First-principles data

At the r2SCAN+rVV10 level, monoclinic (P21/c) HfO2 with C on 6.25% of the cation sites (stress-free, one quasi-random Hf30C2O64 cell) (remark: not checked against measurements) shows a mean optical dielectric constant of 4.42.

At the r2SCAN level, tetragonal (P42/nmc) Hf0.5Zr0.5O2 with Ti on 6.25% of the cation sites (clamped to the polar phase's (001) plane at -3% biaxial strain, in its own lowest orientation, one quasi-random Hf15Zr15Ti2O64 cell) (remark: not checked against measurements; the tetragonal cell is distorted, and is tetragonal only on average) shows a mean optical dielectric constant of 4.92.

At the LDA level, monoclinic (P21/c) ZrO2 with In on 6.25% of the cation sites and compensating vacancies on 1.56% of the O sites (stress-free, one quasi-random Zr30In2O63 cell) (remark: not checked against measurements) shows a mean optical dielectric constant of 5.24.

At the r2SCAN level, Lu-doped monoclinic ZrO2 (P21/c) with Lu on 18.8% of cation sites and charge-compensating vacancies on 4.69% of O sites (stress-free, one quasi-random Zr26Lu6O61 cell) (remark: not checked against measurements; the monoclinic phase is strongly distorted) shows a mean optical dielectric constant of 4.62.

According to LDA, Sc+Nb co-substituted Hf0.5Zr0.5O2 with the tetragonal P42/nmc structure (cation-site fractions: 12.5% Sc, 12.5% Nb) (stress-free, one quasi-random Hf12Zr12Sc4Nb4O64 cell) (remark: not checked against measurements) has a mean optical dielectric constant of 5.55.

According to r2SCAN+rVV10, lanthanum- and aluminum-doped Pca2_1 ZrO2 with the two dopants on 3.12% and 3.12% of the cation sites respectively and 1.56% of the O sites vacant for charge compensation (stress-free, one quasi-random Zr30LaAlO63 cell) (remark: not checked against measurements) has a mean optical dielectric constant of 5.01.

According to PBEsol, t-phase Hf0.5Zr0.5O2 (P42/nmc) with 3.12% Cd (cation-site basis) and 1.56% compensating O vacancies (O-site basis) (stress-free, one quasi-random Zr16Hf15CdO63 cell) (remark: not checked against measurements) has a mean optical dielectric constant of 5.36.

At the r2SCAN+rVV10 level, ZrO2 (polar orthorhombic, No. 29) doped with Ga on 6.25% of cation sites and F on 3.12% of anion sites (stress-free, one quasi-random Zr30Ga2O62F2 cell) (remark: not checked against measurements) shows a mean optical dielectric constant of 4.93.

According to HSE06, lanthanum- and yttrium-doped Pca2_1 ZrO2 with the two dopants on 3.12% and 3.12% of the cation sites respectively and 1.56% of the O sites vacant for charge compensation (stress-free, one quasi-random Zr30LaYO63 cell) (remark: not checked against measurements) has a mean optical dielectric constant of 4.63.

At the HSE06 level, tetragonal P42/nmc Hf0.5Zr0.5O2 with Ge substituting 6.25% of the cations (stress-free, one quasi-random Hf15Zr15Ge2O64 cell) (remark: not checked against measurements; the tetragonal cell is distorted, and is tetragonal only on average; the cell is held, and may deform if free) shows a mean optical dielectric constant of 4.53.

According to r2SCAN+rVV10, t-phase HfO2 (P42/nmc) with 6.25% Y (cation-site basis) and 1.56% compensating O vacancies (O-site basis) (clamped to the polar phase's (001) plane at -1% biaxial strain, in its own lowest orientation, one quasi-random Hf30Y2O63 cell) (remark: not checked against measurements) has a mean optical dielectric constant of 4.71.

At the HSE06 level, HfO2 in the monoclinic P21/c phase with cation-site fractions of 6.25% Al and 6.25% Sc and a compensating O-site vacancy fraction of 3.12% (stress-free, one quasi-random Hf28Al2Sc2O62 cell) (remark: not checked against measurements) shows a mean optical dielectric constant of 4.15.

According to r2SCAN+rVV10, polar orthorhombic ZrO2 (space group 29) with cation-site Bi at 18.8% and compensating O vacancies on 4.69% of the O sublattice (stress-free, one quasi-random Zr26Bi6O61 cell) (remark: not checked against measurements; a more distorted form of the stress-free polar phase is lower) has a mean optical dielectric constant of 5.29.

According to LDA, Cr-doped monoclinic Hf0.5Zr0.5O2 (P21/c) with Cr on 12.5% of cation sites and charge-compensating vacancies on 3.12% of O sites (stress-free, one quasi-random Hf14Zr14Cr4O62 cell) (remark: not checked against measurements) has a mean optical dielectric constant of 5.45.

At the r2SCAN+rVV10 level, Dy-doped monoclinic Hf0.5Zr0.5O2 (P21/c) with Dy on 18.8% of cation sites and charge-compensating vacancies on 4.69% of O sites (stress-free, one quasi-random Hf13Zr13Dy6O61 cell) (remark: not checked against measurements) shows a mean optical dielectric constant of 4.53.

According to r2SCAN, tetragonal P42/nmc Hf0.5Zr0.5O2 with Si substituting 6.25% of the cations (stress-free, one quasi-random Hf15Zr15Si2O64 cell) (remark: not checked against measurements; the tetragonal cell is distorted, and is tetragonal only on average; the cell is held, and may deform if free) has a mean optical dielectric constant of 4.78.

At the PBEsol level, Lu-doped monoclinic HfO2 (P21/c) with Lu on 18.8% of cation sites and charge-compensating vacancies on 4.69% of O sites (stress-free, one quasi-random Hf26Lu6O61 cell) (remark: not checked against measurements) shows a mean optical dielectric constant of 4.75.

According to LDA, Sc-doped monoclinic HfO2 (P21/c) with Sc on 12.5% of cation sites and charge-compensating vacancies on 3.12% of O sites (stress-free, one quasi-random Hf28Sc4O62 cell) (remark: not checked against measurements) has a mean optical dielectric constant of 4.90.

At the PBEsol level, t-phase Hf0.5Zr0.5O2 (P42/nmc) with 12.5% Sc (cation-site basis) and 3.12% compensating O vacancies (O-site basis) (clamped to the polar phase's (001) plane at 0% biaxial strain, in its own lowest orientation, one quasi-random Hf14Zr14Sc4O62 cell) (remark: not checked against measurements; the tetragonal cell is distorted, and is tetragonal only on average) shows a mean optical dielectric constant of 5.20.

At the r2SCAN level, P21/c ZrO2 with 12.5% of the cations replaced by Ge (stress-free, one quasi-random Zr28Ge4O64 cell) (remark: not checked against measurements; the monoclinic phase is strongly distorted) shows a mean optical dielectric constant of 4.76.

According to r2SCAN+rVV10, monoclinic (P21/c) HfO2 (clamped to the polar phase's (101) plane at -1% biaxial strain, in its own lowest orientation) (remark: not checked against measurements; the monoclinic phase is strongly distorted) has a mean optical dielectric constant of 4.54.

At the r2SCAN+rVV10 level, t-phase Hf0.5Zr0.5O2 (P42/nmc) with 6.25% Ba (cation-site basis) and 3.12% compensating O vacancies (O-site basis) (clamped to the polar phase's (001) plane at -2% biaxial strain, in its own lowest orientation, one quasi-random Hf15Zr15Ba2O62 cell) (remark: not checked against measurements; the tetragonal cell is distorted, and is tetragonal only on average) shows a mean optical dielectric constant of 4.84.

According to r2SCAN, P21/c HfO2 with 9.38% of the cations replaced by Si (stress-free, one quasi-random Hf29Si3O64 cell) (remark: not checked against measurements; the monoclinic phase is strongly distorted) has a mean optical dielectric constant of 4.43.

According to r2SCAN, 6.25 cat.% Y + 6.25 cat.% Sc co-doped tetragonal ZrO2 (P42/nmc) with compensating O vacancies on 3.12% of O sites (stress-free, one quasi-random Zr28Y2Sc2O62 cell) (remark: not checked against measurements) has a mean optical dielectric constant of 4.97.